DFT results

- HfZrNb2N4 (Pmm2): PET-MAD-S 1.6 (machine-learned potential) mixing energy relative to ZrNbN2 and HfNbN2 in the P3m1 structure -1.118 meV/atom